Calculated properties

With DFT (PBEsol), we obtain for Ba3B2N4 [P2_12_12_1] (ε_biax = +0.8% in the (001) plane) (remark: doubtful) a hole effective mass (harmonic mean over directions) of 4.195 m₀. With DFT (PBEsol), we obtain for Zn5S4Te [I-4m2] (ε_biax = +1% in the (001) plane) (remark: doubtful) a hole effective mass (harmonic mean over directions) of 0.469 m₀. With DFT (PBE), we obtain for Sc2Se3 [Pnma] (remark: doubtful: the gap is so narrow that the bands may be inverted) a hole effective mass (harmonic mean over directions) of 0.560 m₀. Calculations on wurtzite SnC [P63mc] (+0.75% biaxial strain in the (0001) plane) with GLLB-SC yield a hole effective mass (harmonic mean over directions) of 0.152 m₀. With PBEsol+D3(BJ), we obtain for InAlSb2 [P3m1] (+1% uniaxial deformation along [11-20]) (remark: doubtful: the gap is so narrow that the bands may be inverted) a hole effective mass (harmonic mean over directions) of 0.063 m₀. With DFT-LDA, we obtain for Ga7Te10 [R32] (4 GPa) a hole effective mass (harmonic mean over directions) of 1.248 m₀. Calculations on BaCaHfZrO6 [I-4] (ε_biax = +1% in the (100) plane) with r2SCAN meta-GGA (remark: doubtful) yield a hole effective mass (harmonic mean over directions) of 1.369 m₀. When unstrained GaAs (F-43m) is measured, the hole mass is 0.5 m_e (298 K). With DFT (PBE), we obtain for cubic GaAs ([110], [001] shear strain component = +1.5%) a hole effective mass (harmonic mean over directions) of 0.075 m₀. Calculations on HfZrS4 [P-3m1] with PBE+D3(BJ) yield a hole effective mass (harmonic mean over directions) of 0.636 m₀. With DFT (PBEsol), we obtain for BaSrMg4Bi4 [P-3m1] (-1.2% uniaxial deformation along [1-100]) a hole effective mass (harmonic mean over directions) of 0.080 m₀. Measurements on unstrained TiO2 (anatase, I41/amd) find a hole mass of 0.8 m_e. With GFN1-xTB (tight binding), we obtain for TiO2-II [Pbcn] (-2% uniaxial strain along [010]) a hole effective mass (harmonic mean over directions) of 1.006 m₀, a strain energy Es of 2.144 meV per atom and a σ (uniaxial, tension positive) of -3.777 GPa. Calculations on ScInN2 [Pna2_1] with rev-vdW-DF2 (remark: doubtful) yield a hole effective mass (harmonic mean over directions) of 2.704 m₀.